First-principles data

low-density amorphous InGaZnO4 (4.75 g/cm³), O atom (bonded to 1 In, 1 Ga and 1 Zn; 2.62 Å from the defect) at an O vacancy (charge 0; the missing O was bonded to 1 In, 1 Ga and 1 Zn; nearest metals In at 1.5 Å, Zn at 1.7 Å, Ga at 2.7 Å, Zn at 2.9 Å and Zn at 3.5 Å)
functional: HSE06 on r2SCAN geometries
remark: such values missed their lab check; a learned potential made the glass; includes a lasting rearrangement of the glass
C_Q(¹⁷O): 5.13 MHz